Q: What does r2SCAN+rVV10 give for tricarbonyl(trimethylenemethane)ruthenium adsorbed on a full inhibitor layer of butylphosphonic acid (bound by BuPO3H2 → PC4H10O3* + ½ H2; 5.6 per nm²), less one molecule per cell, on clean TiN(100) (1.78 nm² surface unit cell)?
A: The nearest molecule-to-inhibitor H-H distance is 2.13 Å, the height of the precursor Ru atom above the topmost heavy atom of the undisturbed layer is 2.1 Å and the Bader charge of the adsorbate is -0.01 e.

Q: What does r2SCAN+rVV10 give for methoxo(methyl)bis(methylcyclopentadienyl)hafnium adsorbed on a full inhibitor layer of acetylacetone (enol) (bound by Hacac → C5H7O2* + ½ H2; 2.7 per nm²) on bare W(110) surface (1.48 nm² surface unit cell)?
A: The nearest molecule-to-inhibitor H-H distance is 2.06 Å, the height of the precursor Hf atom above the topmost heavy atom of the undisturbed layer is 3.5 Å and the Bader charge of the adsorbate is 0.00 e.

Task: estimate the r2SCAN+rVV10 result for bis(cyclopentadienyl)ruthenium adsorbed on a full inhibitor layer of ethanol (bound by EtOH → C2H5O* + ½ H2; 5.7 per nm²), less one molecule per cell, on bare Ru(0001) surface (1.57 nm² surface unit cell).
Answer: nearest molecule-to-inhibitor H-H distance 2.22 Å, height of the precursor Ru atom above the topmost heavy atom of the undisturbed layer 2.5 Å and Bader charge of the adsorbate 0.01 e

Q: What does r2SCAN+rVV10 give for methoxo(methyl)bis(methylcyclopentadienyl)hafnium adsorbed on a full inhibitor layer of pyridine (bound by pyridine → C5H4N* + ½ H2; 4.7 per nm²), less one molecule per cell, on bare Cu(111) (1.48 nm² cell)?
A: The nearest molecule-to-inhibitor H-H distance is 2.01 Å, the height of the precursor Hf atom above the topmost heavy atom of the undisturbed layer is 2.4 Å and the Bader charge of the adsorbate is -0.04 e.